Simulation summary

- amorphous SiO2 with 4.1 OH per nm², reaction Ru(tmm)(CO)3 → Ru(tmm)(CO)2* + CO (Ru(tmm)(CO)3 = tricarbonyl(trimethylenemethane)ruthenium) at a full inhibitor layer of 2,2,6,6-tetramethyl-3,5-heptanedione (enol) (bound by Hthd + OH* → C11H19O2* + H2O; 1.4 per nm²), less one molecule per cell,, 1.45 nm² cell, gas at 10 Pa: transition-state theory on optB88-vdW//r2SCAN+rVV10 (remark: not checked against measurements; from a constrained structure, not a true saddle; one patch of a glass that a learned potential made; the constraint may raise the top; the slab has a lower form; with estimated vibrations) log10 of the site-normalized net reaction rate in s⁻¹ at 150 °C, with competing channels neglected -17.3, log10 of the site-normalized net reaction rate in s⁻¹ at 250 °C, with competing channels neglected -14.3, log10 of the site-normalized net reaction rate in s⁻¹ at 350 °C, with competing channels neglected -12.3